First-principles data

gas-phase reaction Hf(NiPr2)(OMe)3 → HfH(OMe)3 + iPrN=CMe2; ωB97M(2)//PBE0-D3(BJ) (remark: not checked against measurements); ΔH(298 K) of reaction: 167.6 kJ/mol
low-density a-InGaZnO4 (ρ = 5.24 g/cm³), O atom (bonded to 1 In and 2 Ga at 1.86 to 2.03 Å), melt-quench model no. 4, without defects; r2SCAN with semicore states (remark: such values missed their lab check; a learned potential made the glass); oxygen-17 quadrupolar coupling C_Q: 5.18 MHz
N_O in amorphous In-Zn oxide (In:Zn = 5:1), on a fourfold-coordinated O site with In neighbors at 2.08, 2.13, 2.17 and 2.27 Å in the defect-free host; HISS (remark: a learned potential made the glass; not checked against measurements, and a related check on crystals missed; one site in one model); reaction energy for filling the oxygen vacancy with ½N2 (charge state 0 → -1, Fermi level at the CBM, negative if favorable): 0.08 eV; reaction energy for filling the oxygen vacancy with ½N2 (charge state +2 → -1, Fermi level at the CBM, negative if favorable): 0.37 eV
the gas-phase dissociative electron attachment e⁻ + TiF3(OH) → TiF2(OH)⁻ + F; B2GP-PLYP-D3(BJ)//ωB97X-D3(BJ) (remark: not checked against measurements); thermodynamic threshold energy at 0 K: 5.14 eV
cleavage of the Si–H bond in the SiH(GeH3)F–H cluster model of SiGe by OH⁻ in aqueous solution, microsolvated by 3 extra waters, 1 mol/L etchant, associative route; r2SCAN-D4/SMD//B3LYP-D4 (remark: this method missed its lab check); ΔG(separated reactants → reactant complex) at 25 °C: 32.2 kJ/mol; relative Gibbs energy of intermediate 1 (adduct, 25 °C, separated reactants = 0): -19.4 kJ/mol; Gibbs free energy change at 25 °C from the separated reactants to the second intermediate, with the bond broken and a new group bonded to the central atom: 3.8 kJ/mol; G(product complex) − G(separated reactants) at 25 °C: -104.1 kJ/mol
reaction of [Ga(H2O)6]³⁺ with C2H3N3 in water to yield [Ga(C2H3N3)(H2O)5]³⁺ and H2O, ligand, in any protonation state: 1,2,3-triazole; ωB97M-V/SMD//B3LYP-D4 with no outer waters (remark: this method missed its lab check; the method's mean absolute error on like measurements is 8.1 log units); log10 of the stability constant at 25 °C: 1.4; standard free energy of reaction (ΔG°_r, 25 °C): -8.0 kJ/mol
gaseous V(SiH3)3⁻, anion of: tris(silyl)vanadium; ωB97M-V//ωB97X-D3(BJ); multiplicity of the most stable spin state: 4
clean Mo(110), reaction Mo(CO)6 → Mo(CO)5* + CO* at a full inhibitor layer of butanoic acid (bound by nPrCOOH → C4H7O* + O* + ½ H2; 3.9 per nm²), at a gas pressure of 10 Pa, in a 1.54 nm² simulation cell; transition-state theory on rev-vdW-DF2//r2SCAN+rVV10 (remark: not checked against measurements; an unconfirmed saddle; the inhibitors move aside, over an unknown barrier; with estimated vibrations); log10 of the net turnover frequency in s⁻¹ at 150 °C, neglecting competing reactions: -23.1; log10 of the net turnover frequency in s⁻¹ at 250 °C, neglecting competing reactions: -19.4; log10 of the net turnover frequency in s⁻¹ at 350 °C, neglecting competing reactions: -16.9
Ti(OiPr)4 adsorbed on 4H-SiC(0001), with one OH on each top Si atom, associative (non-dissociative) adsorption at 0.56 nm⁻²; HSE06-D3//r2SCAN+rVV10 (remark: not checked against measurements; an idealized termination); adsorption energy (negative if bound): -1.17 eV
MeSH adsorbed on bare Si(100), with buckled dimers (p(2×2)), associative (non-dissociative) adsorption at 0.85 nm⁻²; rev-vdW-DF2//r2SCAN+rVV10 (remark: the same calculation in r2SCAN+rVV10 missed its lab check; at best metastable, as a reacted form is lower in r2SCAN+rVV10); adsorption energy (negative if bound): -1.21 eV
shorted SrRuO3(001)/PbZr0.5Ti0.5O3(001)/SrRuO3(001) MFM stack (tetragonal P4mm ferroelectric, SrO electrode termination), 17 cation planes thick, ending in (Zr,Ti)O2, ordered alloy, cubic perovskite SrRuO3 strained to fit the film, abrupt single-domain model, at the interface that the polarization points away from; r2SCAN+rVV10 (remark: not checked against measurements); areal density of Zr(film)–O(electrode) contacts: 3.1 per nm²; minimum d(Zr–O) across the interface (film Zr, electrode O): 2.21 angstrom; average Zr(film)–O(electrode) contact distance: 2.21 angstrom; areal density of Ti(film)–O(electrode) contacts: 3.1 per nm²; minimum d(Ti–O) across the interface (film Ti, electrode O): 2.31 angstrom; average Ti(film)–O(electrode) contact distance: 2.31 angstrom
dissociation of N(CH3)2* into CH3NCH2* and H* on the Si-terminated HfSi(210) surface (lattice parameters b < c < a); rev-vdW-DF2 (remark: this method missed its lab check); activation energy from the adsorbed reactant: 0.87 eV
gas-phase dissociation GaCl2(NEtMe) → GaCl(NEtMe) + Cl; ωB97M-V//ωB97X-D3(BJ) (remark: not checked against measurements); dissociation energy at 0 K: 4.35 eV
amorphous In-Ga-Zn-O (In:Ga:Zn = 4:2:3), In atom (bonded to 5 O at 2.02 to 2.61 Å), melt-quench model no. 2, without defects; r2SCAN meta-GGA (remark: such values missed their lab check, which had only other elements; a learned potential made the glass); ¹¹⁵In nuclear quadrupole coupling constant (C_Q): 207 MHz; η_Q: 0.70
amorphous SiO2 with 4.1 OH/nm², HfCl4 adsorbed on a full inhibitor layer of acetic acid (bound by AcOH + OH* → C2H3O2* + H2O; 3.4 per nm²), 1.45 nm² surface unit cell; transition-state theory on ωB97M-V//r2SCAN+rVV10 (remark: not checked against measurements; one patch of a glass that a learned potential made; the slab has a lower form; with estimated vibrations); Arrhenius desorption activation energy of the intact molecule at 250 °C: 1.44 eV; base-10 logarithm of the rate constant for desorption of the intact molecule in s⁻¹ at 150 °C: 0.6; base-10 logarithm of the rate constant for desorption of the intact molecule in s⁻¹ at 250 °C: 3.9; base-10 logarithm of the rate constant for desorption of the intact molecule in s⁻¹ at 350 °C: 6.1
fluorinated w-ZnO(10-10) (11.9 F/nm²), reaction Zn(NH2)2* → Zn vacancy + Zn(NH2)2(g) at a top Zn atom (originally bonded to 4 F and 1 O), surface unit cell of 1.34 nm²; ωB97M-V//r2SCAN+rVV10 (remark: not checked against measurements; the surface is metastable, as it has a lower form); desorption energy of the volatile etch product: 3.41 eV